Simulation summary

Within PBE+D3(BJ), a nanosheet of AlCl3 (C2/m) (3-layer stack) is found to have an ionization energy of 7.8 eV.